DFT results

cesium dibromoiodide (CsIBr$_{2}$) in No. 194 by PET-MAD-S 1.6+D3(BJ) (machine-learned potential) (remark: doubtful: it relaxed to a cell whose proportions differ from the given one's by over 8%) → elastic constant C11 19.79 GPa, elastic constant C12 3.74 GPa, elastic constant C13 3.03 GPa, elastic constant C33 11.72 GPa, elastic constant C44 -1.45 GPa
BiCu$_{6}$Ni$_{3}$Sn$_{2}$ in No. 156 by SevenNet-l3i5 (machine-learned potential) → elastic constant C11 155.7 GPa, elastic constant C12 113.3 GPa, elastic constant C13 89.06 GPa, elastic constant C33 101.5 GPa, elastic constant C44 8.25 GPa
ClLa$_{2}$NO in No. 156, on the lattice of Ac2NOCl by SevenNet-l3i5 (machine-learned potential) → elastic constant C11 70.27 GPa, elastic constant C12 31.20 GPa, elastic constant C13 12.42 GPa, elastic constant C33 37.87 GPa, elastic constant C44 1.07 GPa
Ca$_{3}$OTe$_{2}$ in No. 164 by DFT (PBEsol) (remark: doubtful: the cell is unstable against strain in DFT) → elastic constant C11 53.28 GPa, elastic constant C12 64.24 GPa, elastic constant C13 33.79 GPa, elastic constant C33 89.85 GPa, elastic constant C44 37.95 GPa